Calculated properties

SmPrCo17 in R3m by DFT-PBE -> ΔH_f -0.05 eV per atom
In2RuFeO6 in R3 by DFT (r2SCAN) (remark: doubtful: it includes the strain energy of another functional's geometry) -> ΔH_f -1.51 eV per atom
CdAg2Sn in Fm-3m by SevenNet-l3i5 (machine-learned potential) -> ΔH_f 0.01 eV per atom
BaSrZrSnO6 in Pmmm by DFT-PBEsol -> ΔH_f -2.86 eV per atom
TiSiC2 in P3m1 by DFT-PBE (remark: doubtful: it includes the strain energy of another functional's geometry) -> ΔH_f -0.13 eV per atom
Co2Ni3Cu3 in P4mm by SevenNet-0 (machine-learned potential) -> ΔH_f 0.05 eV per atom
Ta2Co12P7 in P-6 by DFT-PBEsol -> ΔH_f -0.74 eV per atom
YNbO4 in Pmc21 by MACE-MPA-0 (machine-learned potential) -> ΔH_f -3.11 eV per atom
RuFe2Pd in P4/mmm by AM05 (remark: doubtful: it includes the strain energy of another functional's geometry) -> ΔH_f 0.18 eV per atom
Sc2InAlO6 in R3 by DFT (r2SCAN) -> ΔH_f -3.19 eV per atom
ZrMoS4 in P-6m2 by r²SCAN+D3(BJ) -> ΔH_f -1.25 eV per atom
ordered Cd0.5Mg0.5Te in R3m by RPBE (remark: doubtful: it includes the strain energy of another functional's geometry) -> ΔH_f -0.69 eV per atom
AlBAs2 in P-6m2 by PBE+D3(BJ) -> ΔH_f 0.26 eV per atom
Ba2HfTiSe6 in Pmm2 by DFT-PBE -> ΔH_f -1.49 eV per atom
half-Heusler ZrCoSb by DFT (r2SCAN) -> ΔH_f -0.79 eV per atom
Sc2InN3 in C2/m by SevenNet-0 (machine-learned potential) -> ΔH_f -1.23 eV per atom
Rb2Na3FeO4 in Ibam by PBE+U -> ΔH_f -1.55 eV per atom
Ti2TaRu3Ge3 in Amm2 by PET-OMat-S (machine-learned potential) -> ΔH_f -0.53 eV per atom
ordered Ge0.2Si0.8C in I-4 by DFT-PBEsol -> ΔH_f -0.14 eV per atom
TiRhAl2 in I4/mmm by DFT-PBE -> ΔH_f -0.58 eV per atom
CSiO4 in F-43m by DFT (r2SCAN) (remark: doubtful: it includes the strain energy of another functional's geometry) -> ΔH_f -1.72 eV per atom
TiW3Al2C2 in P-3m1, P-3m1-ordered, unlike-pair fraction 17% by DFT-PBEsol -> ΔH_f -0.28 eV per atom
TaMo2CN2 in Amm2 by MACE-MPA-0 (machine-learned potential) -> ΔH_f -0.47 eV per atom
In3Al4P3As4 in R3m by PET-OMAD-S+D3(BJ) (machine-learned potential) -> ΔH_f -0.26 eV per atom
β-Ga2O3 by MACE-MPA-0+D3(BJ) (machine-learned potential) -> ΔH_f -2.09 eV per atom; vs experiment: formation enthalpy = -1089 kJ/mol (298.15 K)
Ta2Nb2MoC5 in Imm2 by DFT-PBE -> ΔH_f -0.48 eV per atom
AlB3N2P2 in Cm by revPBE+D3(BJ) (remark: doubtful: it includes the strain energy of another functional's geometry) -> ΔH_f -0.29 eV per atom
AgAl3 in P4/mmm by DFT-PBEsol -> ΔH_f -0.03 eV per atom
CrV4TaO12 in Cmmm by DFT (r2SCAN) (remark: doubtful: it includes the strain energy of another functional's geometry) -> ΔH_f -2.70 eV per atom
Mg2HfNbO6 in P4/mmm by SevenNet-0 (machine-learned potential) -> ΔH_f -2.36 eV per atom
HgGeO3 in R32 by DFT (r2SCAN) -> ΔH_f -1.08 eV per atom
Ga2Se3 in P6122 by DFT-PBEsol -> ΔH_f -0.53 eV per atom; vs experiment: Ga2Se3 (cubic, F-43m): formation enthalpy = -408.8 kJ/mol (298 K)